Computed values

compound & theory & remark & base-10 logarithm of the high-pressure limiting rate constant (in s⁻¹) at 400 °C \\
\hline
the gas-phase reaction TaF4(NMe2) → TaHF4 + MeN=CH2 & transition-state theory on PBE0-D3(BJ) & not checked against measurements; the saddle lies below the separated products & -1.7 \\